Calculated properties

[r²SCAN] LiCrVF6 (P312): ρ = 3.90 g/cm^3, signed distance to the hull of all other phases (positive above) = 16 meV per atom, E_coh per atom = 4.79 eV/atom
[r²SCAN] tristrontium tungstate (Sr3WO6) (Cc): ρ = 6.29 g/cm^3, signed distance to the hull of all other phases (positive above) = -32 meV per atom, E_coh per atom = 6.03 eV/atom
[r²SCAN] YRh2Al3 (P6/mmm): ρ = 6.10 g/cm^3, E_coh per atom = 5.26 eV/atom, density of states at the Fermi level = 0.545 per eV per atom
[r²SCAN] Mg17Al12 (I-43m): ρ = 2.15 g/cm^3, signed distance to the hull of all other phases (positive above) = 0 meV per atom, E_coh per atom = 2.51 eV/atom, density of states at the Fermi level = 0.35 per eV per atom